Computed values

cubic ZrCaO3 (Pm-3m) / r2SCAN meta-GGA / softest optical mode frequency at q = 0 (negative if unstable): -172.4 cm⁻¹ / average high-frequency dielectric constant: 4.228 / polarization-averaged long-wavelength refractive index: 2.056 / Δn (n_e − n_o): 0.000; vs observed: ZrCaO3 (orthorhombic perovskite, Pnma): refractive index = 2.05 (at 589 nm, least principal value)
Hf3TiIn (Imm2), +2% uniaxial strain along [100] / MACE-MPA-0 (machine-learned potential) / softest optical mode frequency at q = 0 (negative if unstable): 53.98 cm⁻¹
AuCd-type IrMo, (001) biaxial strain, ε = -1% / MACE-MPA-0 (machine-learned potential) / softest optical mode frequency at q = 0 (negative if unstable): 106.3 cm⁻¹
Ti3Sn (Pm-3m), -0.5% uniaxial strain along [111] / HSEsol / softest optical mode frequency at q = 0 (negative if unstable): 132.5 cm⁻¹
IrCoGe2 (Pmc2_1) / SevenNet-l3i5 (machine-learned potential) / softest optical mode frequency at q = 0 (negative if unstable): 85.47 cm⁻¹
SrTa2O6 (P4/mmm) / MACE-MPA-0 (machine-learned potential) / softest optical mode frequency at q = 0 (negative if unstable): 59.13 cm⁻¹
Tl2LaCsI6 (R3), lattice fixed to that of RbLaTl2I6 / HSE06 hybrid DFT / softest optical mode frequency at q = 0 (negative if unstable): 20.74 cm⁻¹
ZnHgCd4S6 (P3m1) / DFT (PBEsol) / softest optical mode frequency at q = 0 (negative if unstable): 22.22 cm⁻¹
KAgF2 (P63/mmc), +3% biaxial strain in the (11-20) plane / DFT (PBEsol) / softest optical mode frequency at q = 0 (negative if unstable): -32.93 cm⁻¹ / average high-frequency dielectric constant: 2.786 / polarization-averaged long-wavelength refractive index: 1.669
GaAl3S4Se2 (Cm) / HSE06 hybrid DFT / softest optical mode frequency at q = 0 (negative if unstable): 59.35 cm⁻¹
Rb4HCl3 (Cmmm) / PET-MAD-S 1.6+D3(BJ) (machine-learned potential) / softest optical mode frequency at q = 0 (negative if unstable): 41.89 cm⁻¹
Os2N (P6_3/mmc) / HSE06 hybrid DFT / softest optical mode frequency at q = 0 (negative if unstable): 32.14 cm⁻¹
IrSbTe (Pca21) / DFT (PBEsol) / softest optical mode frequency at q = 0 (negative if unstable): 90.57 cm⁻¹
AlW2C (P6_3/mmc) / r2SCAN meta-GGA / softest optical mode frequency at q = 0 (negative if unstable): 55.51 cm⁻¹
AuCoSr2P (P4/mmm) / HSE06 hybrid DFT / softest optical mode frequency at q = 0 (negative if unstable): -50.89 cm⁻¹
CuMoTi2 (Fm-3m) / PET-OMat-S (machine-learned potential) / softest optical mode frequency at q = 0 (negative if unstable): 179.4 cm⁻¹